Simulation summary

* substrate-free Hf0.5Zr0.5O2 film with a thickness of 6 cation layers, cut parallel to the (100) plane of the polar Pca21 crystal, polar axis along c, Hf and Zr occupying alternate planes, 1×2 surface supercell, bare, 1 Be dopant(s) on Hf sites + 1 O vacancy per 51 Å², dopants in the central layers of the film: r2SCAN+rVV10 (remark: not checked against measurements; the doped film is only metastable; includes a rearrangement of a face) solution energy per Be, taking up wurtzite BeO and giving off monoclinic HfO2 3.302 eV per Be